According to r2SCAN + spin-orbit coupling, p-type transport in Zn(NO3)2 in R-3 (remark: The holes are so heavy that they may hop rather than move in bands, which the calculation assumes) has a thermopower S with 1e+18 carriers/cm³ at 600 K of 817 uV/K, a thermopower S with 1e+19 carriers/cm³ at 600 K of 618 uV/K, a thermopower S with 1e+20 carriers/cm³ at 600 K of 420 uV/K and a thermopower S with 1e+21 carriers/cm³ at 600 K of 220 uV/K. At the r2SCAN level, NiCr2S4 in C2/m shows a Ni root mean square displacement (1D RMSD) at 298 K of 0.087 Å, a Cr root mean square displacement (1D RMSD) at 298 K of 0.073 Å and a S root mean square displacement (1D RMSD) at 298 K of 0.076 Å.